DFT results

formula  system  functional  remark  result
bare W(110)  reaction MoOF4 → MoOF3* + F* at a full inhibitor layer of butanethiol (bound by BuSH → C4H9S* + ½ H2; 6.1 per nm²), 1.48 nm² cell, gas at 10 Pa  transition-state theory on r2SCAN+rVV10  not checked against measurements; from a constrained structure, not a true saddle; the adsorbed precursor is ionized, so this holds only at about one per cell; the top may be a constrained point on the way into the layer; with estimated vibrations  log10 of the net rate per site in s⁻¹ at 250 °C, ignoring competing reactions -3.7; log10 of the net rate per site in s⁻¹ at 400 °C, ignoring competing reactions -2.8; log10 of the net rate per site in s⁻¹ at 550 °C, ignoring competing reactions -2.2
Ru (10-10), bare  bis(ethylcyclopentadienyl)ruthenium adsorbed on a full inhibitor layer of (dimethylamino)trimethylsilane (bound by SiMe3(NMe2) → SiC5H14N* + ½ H2; 2.2 per nm²), less one molecule per cell,, 0.92 nm² supercell  rev-vdW-DF2//r2SCAN+rVV10  not checked against measurements; crowded by its periodic images; its electronic state is in doubt; r2SCAN+rVV10's magnetism here may be an artefact  molecular adsorption energy (negative if bound) -1.15 eV
amorphous HfO2 surface with an OH density of 6.7 nm⁻²  reaction O-H* + ZnEt2 → O-ZnEt* + C2H6 (ZnEt2 = diethylzinc) at a full inhibitor layer of (dimethylamino)trimethylsilane (bound by SiMe3(NMe2) + H* → SiC3H9* + C2H7N; 2.5 per nm²), 1.19 nm² supercell  r2SCAN+rVV10  one patch of a glass that a learned potential made  interatomic distance between the reacting hydrogen and carbon atoms at the transition state 1.51 Å; interatomic distance between the reacting zinc and oxygen atoms at the transition state 2.75 Å; interatomic distance between the reacting oxygen and hydrogen atoms at the transition state 1.14 Å; interatomic distance between the reacting zinc and carbon atoms at the transition state 2.14 Å
amorphous SiO2 surface with an OH density of 4.1 nm⁻²  reaction O-[C3H9Si]* + Ta(NtBu)(NMe2)3 → O-Ta(NtBu)(NMe2)2* + [C3H9Si]NMe2 (Ta(NtBu)(NMe2)3 = (tert-butylimido)tris(dimethylamido)tantalum) at a full inhibitor layer of (dimethylamino)trimethylsilane (bound by SiMe3(NMe2) + H* → SiC3H9* + C2H7N; 2.8 per nm²), 1.45 nm² supercell  rev-vdW-DF2//r2SCAN+rVV10  not checked against measurements; one patch of a glass that a learned potential made; the slab has a lower form  ΔE_rxn (separated reactants → adsorbed products) 0.79 eV; overall reaction energy, separated reactants to separated products -0.07 eV
amorphous MoO3 with 4.1 OH per nm² (a model of molybdenum's native oxide)  reaction O-H* + Mo(PhEt)2 → O-Mo(PhEt)(PhEt·H)* (Mo(PhEt)2 = bis(ethylbenzene)molybdenum), 1.46 nm² cell  optB88-vdW//r2SCAN+rVV10  not checked against measurements; one patch of a glass that a learned potential made; other bonds change too  ΔE_rxn (separated reactants → adsorbed products) -1.74 eV
bare TiN(100)  reaction C3H7Cl2Si* + H2 → C3H8Cl2Si + H* at a full inhibitor layer of trichloro(propyl)silane (bound by Si(nPr)Cl3 → SiC3H7Cl2* + Cl*; 1.7 per nm²), 1.78 nm² cell  r2SCAN+rVV10  this method missed its lab check on layers' densities and losses  transition-state energy relative to the adsorbed state 1.30 eV; ETS relative to the separated reactants 0.98 eV; ΔE_rxn (separated reactants → adsorbed products) 0.46 eV; overall reaction energy, separated reactants to separated products 1.97 eV; desorption energy of the gaseous by-product 1.51 eV
bare Mo(110)  reaction C5H14NSi* → CH2* + C4H12NSi* at a full inhibitor layer of (dimethylamino)trimethylsilane (bound by SiMe3(NMe2) → SiC5H14N* + ½ H2; 2.0 per nm²), 1.54 nm² cell  transition-state theory on r2SCAN+rVV10  this method missed its lab check on layers' densities and losses; faster ways of decomposing weren't searched; the product can fall back, so it assumes a further step that takes 1 s; the products may lie far above their lowest places; with estimated vibrations  log10 of the net rate per site in s⁻¹ at 150 °C, ignoring competing reactions 3.9; log10 of the net rate per site in s⁻¹ at 250 °C, ignoring competing reactions 3.0; log10 of the net rate per site in s⁻¹ at 350 °C, ignoring competing reactions 2.4; log10 of the net rate per site in s⁻¹ at 450 °C, ignoring competing reactions 1.9
Cu (111), bare  reaction Cu(hfac)2 → Cu(hfac)* + hfac* (Cu(hfac)2 = bis(hexafluoroacetylacetonato)copper) at a full inhibitor layer of aniline (bound by aniline → C6H6N* + ½ H2; 5.4 per nm²), 1.48 nm² supercell  rev-vdW-DF2//r2SCAN+rVV10  not checked against measurements; a lower path may exist; an inhibitor lifts off the surface, over an unknown barrier; crowded by its periodic images; from a constrained structure, not a true saddle; includes a rearrangement of the surface; the inhibitors move aside, over an unknown barrier  transition-state energy relative to the adsorbed state 6.93 eV
amorphous Si3N4 with 4.3 NH2 and 4.3 NH per nm², carrying the product of N-H* + Ru(cymene)(chd) → N-Ru(cymene)(chd·H)*  reaction Ru(cymene)(chd·H)* + H2 → RuH(cymene)* + chd·H2, 1.16 nm² supercell  r2SCAN+rVV10  its edge-sharing tetrahedra may be unusually reactive; one patch of a glass that a learned potential made; the reference surface relaxed to a lower form; the slab has a lower form; the surface rearranged as it relaxed  product-state length of the newly formed Ru–H bond 1.54 Å
Co (0001), bare  reaction Ru(tmm)(CO)3 → C7H5O3Ru* + H* (by C-H scission; Ru(tmm)(CO)3 = tricarbonyl(trimethylenemethane)ruthenium) at a full inhibitor layer of trimethoxy(propyl)silane (bound by Si(nPr)(OMe)3 → SiC6H15O3* + ½ H2; 1.4 per nm²), less one molecule per cell,, 1.47 nm² supercell  r2SCAN+rVV10  other bonds change too  interatomic distance between the reacting carbon and cobalt atoms at the transition state 1.92 Å
(0001) facet of wurtzite-type ZnO bearing 5.6 bridging hydroxyl (OH) groups per square nanometer  reaction Hf(NEtMe)4 → Hf(NEtMe)3* + NEtMe* (with further changes of bonds; Hf(NEtMe)4 = tetrakis(ethylmethylamido)hafnium), 1.08 nm² periodic slab, gas held at 10 Pa  transition-state theory on r2SCAN+rVV10  this method missed its lab check on sticking probabilities; crowded by its periodic images; includes a rearrangement of the surface; the polar slab has an unscreened field  log10 of the prefactor of the reaction from the adsorbed state in s⁻¹ at 250 °C 13.1; log10 k_fwd (k_fwd in s⁻¹, adsorbed reactant) at 250 °C 7.0
AlN(0001), with NH2 on three in four of the top Al atoms and NH3 on the rest, carrying the product of N-H* + Ru(dmpd)2 → N-Ru(dmpd)* + Hdmpd  H2 adsorbed, 1.00 nm² supercell  transition-state theory on HSE06-D3(BJ)//r2SCAN+rVV10  not checked against measurements; the polar slab has an unscreened field; the precursor's own reaction is doubtful; the reference surface relaxed to a lower form  log10 of the first-order rate constant for molecular desorption in s⁻¹ at 150 °C 11.8; log10 of the first-order rate constant for molecular desorption in s⁻¹ at 250 °C 11.8; log10 of the first-order rate constant for molecular desorption in s⁻¹ at 350 °C 11.8; log10 of the first-order rate constant for molecular desorption in s⁻¹ at 450 °C 11.8
Cu2O(100) with 5.6 bridging OH per nm² (a model of copper's native oxide), carrying the product of O-H* + Mo(MeCp)(CO)2(NO) → O-Mo(CO)2(NO)* + MeCpH  H2 adsorbed, 1.43 nm² cell, gas at 10 Pa  transition-state theory on HSE06-D3(BJ)//r2SCAN+rVV10  not checked against measurements  lg θeq for molecular adsorption at 250 °C, with no reactions considered -9.2